DFT results

Task: estimate the DFT (r2SCAN) result for MnHfB4 (Pbam, orthorhombic).
Answer: states at the Fermi level 0.23 per eV per atom

Task: estimate the DFT (r2SCAN) result for Rh2SrAs2 (P4/nmm, tetragonal).
Answer: states at the Fermi level 0.51 per eV per atom

Task: estimate the DFT (r2SCAN) result for ordered Ba0.25Sr0.25Ca0.5In (R-3m, rhombohedral).
Answer: states at the Fermi level 0.47 per eV per atom

Task: estimate the DFT (r2SCAN) result for La2YSi2 (P4/mbm).
Answer: states at the Fermi level 0.28 per eV per atom

Task: estimate the DFT (r2SCAN) result for Ga7Cu4Sc3 (C2/m, monoclinic).
Answer: states at the Fermi level 0.27 per eV per atom

Q: What does DFT (r2SCAN) give for Pt4Ni7Ta (P-1, triclinic)?
A: The states at the Fermi level is 0.84 per eV per atom.

Task: estimate the DFT (r2SCAN) result for Ga4PdCa (Pmma, orthorhombic).
Answer: states at the Fermi level 0.34 per eV per atom

Task: estimate the DFT (r2SCAN) result for Cu3Pt2 (C2/m, monoclinic).
Answer: states at the Fermi level 0.49 per eV per atom